DFT results

Within optB88-vdW on rev-vdW-DF2 geometries, an ordered monolayer of the silanetriol C10H7F17O3Si (O-H* + R-Si(OH)3 → O-Si(OH)2R* + H2O, R = 1H,1H,2H,2H-perfluorodecyl) on α-cristobalite SiO2(101) with 4.9 single silanols per nm² (2.45 molecules per nm², 1 per cell) (remark: this kind of calculation missed its lab check; such changes were mostly too negative; the silanes aren't cross-linked) is found to have a change in work function on coating (the step in the vacuum level, with no band bending) of 0.88 eV.

MoOF4 adsorbed on a full inhibitor layer of bis(dimethylamino)dimethylsilane (bound by SiMe2(NMe2)2 → SiC4H12N* + C2H6N*; 1.3 per nm²) on W (110), bare (1.48 nm² cell) was studied in r2SCAN+rVV10, where its shortest distance from the molecule's O to the surface's W equals 2.16 Å, its height of the precursor's Mo above the undisturbed layer's top heavy atom equals 0.4 Å and its net Bader charge of the adsorbed molecule equals -1.02 e.

Within optB88-vdW//rev-vdW-DF2, the reaction SiCl* + H* → HCl* + Si* on Ni(111) (remark: not checked against measurements) is found to have a reaction energy (each species adsorbed separately) of 1.66 eV.

the reaction Rh(cod)(Cp)* → Rh(cyclo[CH2CH2CHCHCH2CHCHCH])(Cp)* + H* on Rh(111) precovered with 5.1 H per nm² (1.57 nm² cell, cod: 1,5-cyclooctadiene) was studied in rev-vdW-DF2 (remark: this method missed its lab check on clean surfaces' barriers), where its activation barrier from the adsorbed reactant equals 0.81 eV and its energy of the transition state less that on the clean surface, both relative to the gas equals 0.05 eV.